Calculated properties

We ran DFT-r2SCAN on an O atom (bonded to 1 In and 2 Zn; 3.50 Å from the defect) at interstitial H (charge -1; as H on metal; nearest metals Zn at 1.7 Å, In at 1.8 Å, In at 3.1 Å, Zn at 3.1 Å and In at 3.3 Å) in a-In-Zn-O (cation ratio In:Zn = 1:1) (remark: not checked against measurements; a learned potential made the glass; usually not the lowest form at this charge; includes a lasting rearrangement of the glass; without the cell's charged background, about 0.2 eV higher per unit of positive charge; with the core hole its sign may differ) and found that its initial-state O 1s binding-energy shift (relative to its element's mean in the defect-free film) is -0.70 eV and its initial-state O 1s binding-energy shift (relative to the same atom without the defect) is 0.20 eV.
We ran RPBE on r2SCAN+rVV10 geometries on one Hf atom on a substrate-free GaS single layer with an isolated S vacancy in the uppermost S plane (remark: not checked against measurements; a trap on the path costs more to leave; from below, a trap on the path costs more to leave; assumes that the spin changes freely; leaving the opening costs more) and found that its barrier to pass through the sheet from where it lands (from above) is 2.04 eV and its barrier to pass through the sheet from where it lands (from below) is 0.18 eV.